{"compound": "Eu3ReO6(BO3)", "space_group": "P63", "method": "r2SCAN meta-GGA", "μ_0M_s [T]": 1.24, "spin polarisation P(EF) [%]": 100}
{"compound": "Sc4AuGa3", "space_group": "P4/mmm", "method": "r2SCAN meta-GGA", "bulk modulus B [GPa]": 90}
{"compound": "K10SrSn12", "space_group": "I-43m", "method": "r2SCAN meta-GGA", "⟨V_Bader⟩(K) [Å3]": 26.5, "⟨V_Bader⟩(Sr) [Å3]": 20.1, "⟨V_Bader⟩(Sn) [Å3]": 50.1}
{"compound": "UNi2Sn", "space_group": "Fm-3m", "method": "r2SCAN meta-GGA", "U-6d N(EF) per eV per U atom": 0.47, "U-5f N(EF) per eV per U atom": 2.42, "Ni-3d N(EF) per eV per Ni atom": 0.79, "Sn-5s N(EF) per eV per Sn atom": 0.006, "Sn-5p N(EF) per eV per Sn atom": 0.44}